According to r2SCAN, intrinsic part, bands filled at 300 K, La₂SbTe₃ [P-4m2] has a σ_SH (r2SCAN) of -33 ħ/e S/cm and a σ_SH (r2SCAN, spin ∥ spin current) of 55 ħ/e S/cm. According to r2SCAN, intrinsic part, bands filled at 300 K, Ta8MoGa2Sn [Cccm] has a σ_SH (r2SCAN) of -895 ħ/e S/cm and a σ_SH (r2SCAN, spin ∥ spin current) of 489 ħ/e S/cm. According to r2SCAN, intrinsic part, bands filled at 300 K, Pt₅AsSe₃ [Pc] has a σ_SH (r2SCAN) of 238 ħ/e S/cm and a σ_SH (r2SCAN, spin ∥ spin current) of 433 ħ/e S/cm. According to r2SCAN, intrinsic part, bands filled at 300 K, IrPd₆Ge [Fm-3m] has a σ_SH (r2SCAN) of 441 ħ/e S/cm and a σ_SH (r2SCAN, spin ∥ spin current) of 0 ħ/e S/cm.